Simulation summary

Calculations on the (101) surface of ThMoSi2 [Pnma] with r²SCAN+rVV10 yield a surface energy per unit area of 2.01 J m⁻².

With DFT-r2SCAN, we obtain for a (201)-oriented Nb₆RhAu surface [Pm3̄, No. 200] a surface energy per unit area of 2.56 J m⁻².

With DFT-PBEsol, we obtain for the (101) surface of dizirconium silicide (Zr₂Si) [I4/mcm, No. 140] a surface energy per unit area of 2.20 J m⁻².

Calculations on the (001) surface of chromium sulfide bromide (CrSBr) [Pmmn, No. 59] with r²SCAN+rVV10 yield a surface energy per unit area of 0.13 J m⁻².

With DFT-r2SCAN, we obtain for a (001)-oriented BeGa₂S₄ surface [I4̄2m, No. 121] a surface energy per unit area of 0.66 J m⁻².

With DFT-r2SCAN, we obtain for a (132)-oriented MgZn₂O₃ surface [Imm2, No. 44] a surface energy per unit area of 1.28 J m⁻².

With DFT-r2SCAN, we obtain for a (110)-oriented NaGeSbO₅ surface [C2/c, No. 15] a surface energy per unit area of 1.25 J m⁻².

Calculations on the (331) surface of Sc2OsIr [Fm-3m] with DFT-r2SCAN yield a surface energy per unit area of 2.44 J m⁻².

With DFT-r2SCAN, we obtain for a (112̄0)-oriented La₂Al₁₇ surface [R3̄m, No. 166] a surface energy per unit area of 0.95 J m⁻².

With DFT-r2SCAN, we obtain for the (120) surface of Ti4MoTe4 [I4/m] a surface energy per unit area of 0.32 J m⁻².

With DFT-r2SCAN, we obtain for the (20-21) surface of NdPt3Ga2 [P6/mmm] a surface energy per unit area of 1.31 J m⁻².

Calculations on a (110)-oriented LuAg₁₆In₇B₈S₃₂ surface [I4̄, No. 82] with DFT-r2SCAN yield a surface energy per unit area of 0.37 J m⁻².

Calculations on a (110)-oriented Co₅Al₃ surface [Cmmm, No. 65] with DFT-r2SCAN yield a surface energy per unit area of 2.55 J m⁻².

Calculations on the (100) surface of Sr2Sc2O5 [Pbam] with DFT-r2SCAN yield a surface energy per unit area of 1.07 J m⁻².

Calculations on the (111) surface of TaW [Fd-3m] with DFT-r2SCAN yield a surface energy per unit area of 3.44 J m⁻².

Calculations on the (121) surface of Y5In2O2 [Imma] with r²SCAN+rVV10 yield a surface energy per unit area of 1.13 J m⁻².

Calculations on a (112̄0)-oriented Nb₃N₂ surface [R3̄c, No. 167] with DFT-r2SCAN yield a surface energy per unit area of 2.69 J m⁻².

Calculations on a (011̄1)-oriented TbFe₂Al surface [P3̄m1, No. 164] with DFT-r2SCAN yield a surface energy per unit area of 1.57 J m⁻².

Calculations on the (212) surface of Ti2CuGa [P4/mmm] with DFT-PBEsol yield a surface energy per unit area of 2.10 J m⁻².

Calculations on a (101̄)-oriented Na₃GdI₆ surface [C2, No. 5] with DFT-r2SCAN yield a surface energy per unit area of 0.17 J m⁻².

Calculations on a (101)-oriented Fe₅B₆ surface [Cmmm, No. 65] with r²SCAN+rVV10 yield a surface energy per unit area of 2.29 J m⁻².

With r²SCAN+rVV10, we obtain for the (116) surface of Ag3GeTe4 [I-42m] a surface energy per unit area of 0.43 J m⁻².

With DFT-r2SCAN, we obtain for a (001)-oriented MoMnB₂ surface [Pmmn, No. 59] (spin-paired calculation) a surface energy per unit area of 2.60 J m⁻².

Calculations on a (110)-oriented Ti₂V₂Ru surface [I4/mmm, No. 139] with DFT-r2SCAN yield a surface energy per unit area of 2.43 J m⁻².